* Ir on BO2-ended BaZrO3 at −1.5% strain, with Ti in its skin: LDA dead layer 0.401 Å of SiO₂, work of separation 3.90 J/m²
* SrRuO3 on AO-ended SrTiO3 at +0% strain, with Ca in its skin, Ir first: LDA dead layer 0.195 Å of SiO₂